First-principles data

## orthorhombic BiTaSe4 (No. 65)
PBE results
DOS within ~0.2 eV of E_F: 0.236 states/eV per atom